PBEsol predicts that AlAs₂In₂Sb (112̄0) in P3m1, #156 (film thickness 4.3 Å) has an average nearest-neighbor distance ⟨dNN⟩ of 2.544 Å, a height difference between the highest and lowest nuclei in the film of 2.853 Å and a min. internuclear distance of 2.436 Å.

PBEsol gives AsPTa₂ (112̄0) in P6̄m2, #187 (film thickness 10.0 Å) an average nearest-neighbor distance ⟨dNN⟩ of 2.503 Å, a height difference between the highest and lowest nuclei in the film of 8.812 Å and a min. internuclear distance of 2.439 Å.

LDA predicts that AgCoCu (110) in I4mm, #107 (film thickness 9.2 Å) has an average nearest-neighbor distance ⟨dNN⟩ of 2.436 Å, a height difference between the highest and lowest nuclei in the film of 7.740 Å and a min. internuclear distance of 2.315 Å.

LDA predicts that GeSiW (001) in Cmcm, #63 (film thickness 4.6 Å) has an average nearest-neighbor distance ⟨dNN⟩ of 2.544 Å, a height difference between the highest and lowest nuclei in the film of 3.104 Å and a min. internuclear distance of 2.509 Å.

PBEsol predicts that CsPt₃RbS₄ (110) in Fmm2, #42 (film thickness 11.0 Å) has an average nearest-neighbor distance ⟨dNN⟩ of 2.537 Å, a height difference between the highest and lowest nuclei in the film of 8.970 Å and a min. internuclear distance of 2.256 Å.

PBEsol gives GaInN₂ (010) in Cm, #8 (film thickness 8.4 Å) an average nearest-neighbor distance ⟨dNN⟩ of 1.961 Å, a height difference between the highest and lowest nuclei in the film of 7.032 Å and a min. internuclear distance of 1.850 Å.

rev-vdW-DF2 gives a sheet of BrIn in Cmcm, #63 (1-layer slab) an average nearest-neighbor distance ⟨dNN⟩ of 3.016 Å, a vertical height h between the lowest and highest atoms of 3.569 Å and a lattice constant a of 4.562 Å.

PBEsol gives the (11-20) surface of FeMnSSe in R3m (5.2 Å film) an average nearest-neighbor distance ⟨dNN⟩ of 2.250 Å, a height difference between the highest and lowest nuclei in the film of 3.523 Å and a min. internuclear distance of 2.094 Å.

r2SCAN gives As₃Cd₄Cs (112̄0) in R3̄m, #166 (film thickness 9.0 Å) an average nearest-neighbor distance ⟨dNN⟩ of 2.781 Å, a height difference between the highest and lowest nuclei in the film of 7.678 Å and a min. internuclear distance of 2.579 Å.

PBEsol gives zinc-blende HgS (110) (film thickness 6.2 Å) an average nearest-neighbor distance ⟨dNN⟩ of 2.490 Å, a height difference between the highest and lowest nuclei in the film of 4.458 Å and a min. internuclear distance of 2.464 Å.

PBEsol predicts that alpha-Zr (101̄0) in P6₃/mmc, #194 (film thickness 5.5 Å) has an average nearest-neighbor distance ⟨dNN⟩ of 2.913 Å, a height difference between the highest and lowest nuclei in the film of 2.440 Å and a min. internuclear distance of 2.913 Å.

PBEsol gives the (11-20) surface of CaMg2Bi2 in P-3m1 (4.7 Å film) an average nearest-neighbor distance ⟨dNN⟩ of 2.939 Å, a height difference between the highest and lowest nuclei in the film of 2.855 Å and a min. internuclear distance of 2.879 Å.

rev-vdW-DF2 predicts that a sheet of AsFPt in P3m1, #156 (number of layers: 2) has an average nearest-neighbor distance ⟨dNN⟩ of 2.359 Å, a vertical height h between the lowest and highest atoms of 7.557 Å and a mean interlayer distance of 4.997 Å.

PBE gives AlGa (100) in Aem2, #39 (film thickness 4.6 Å) an average nearest-neighbor distance ⟨dNN⟩ of 2.539 Å, a height difference between the highest and lowest nuclei in the film of 2.656 Å and a min. internuclear distance of 2.539 Å.

PBEsol predicts that the (100) surface of TiNbGe2Si2 in C2 (4.3 Å film) has an average nearest-neighbor distance ⟨dNN⟩ of 2.538 Å, a height difference between the highest and lowest nuclei in the film of 2.546 Å and a min. internuclear distance of 2.454 Å.

PBE predicts that NbO₅Ta (010) in P2₁/m, #11 (film thickness 9.6 Å) has an average nearest-neighbor distance ⟨dNN⟩ of 1.883 Å, a height difference between the highest and lowest nuclei in the film of 8.677 Å and a min. internuclear distance of 1.783 Å.